First-principles data

Crystal & Case & Theory & Remark & Shortest bond length Al-Cl [Å] & Longest bond length Al-Cl [Å] & Shortest bond length Al-O (to the surface) [Å] & Longest bond length Al-O (to the surface) [Å] & Height above the adsorbate-free surface's top heavy atom [Å] \\
\hline
hydroxyl-terminated bixbyite In₂O₃(111) with 3.4 bridging OH groups per square nanometer & Al atom (in AlCl2; bonded to 2 Cl, and to 2 O of the surface) of the adsorbed product of the step O-H* + AlCl3 → O-AlCl2* + HCl, surface coverage 0.56 nm⁻² & r2SCAN+rVV10 & the product may have lower forms & 2.10 & 2.16 & 1.75 & 1.80 & 1.3 \\